formula & case & functional & remark & O(adsorbate)-N(surface) bond distance [Å] & O(adsorbate)-Si(surface) bond distance [Å] & height relative to the topmost heavy atom of the surface before adsorption [Å] \\
\hline
β-Si3N4(0001):F,NH (6.0 and 6.0 nm⁻²) & O atom (bonded to N and Si of the surface) of adsorbed atomic O, adsorbate coverage of 0.67 per nm² & r2SCAN+rVV10 & a bond of the surface opens & 1.44 & 1.64 & -0.5 \\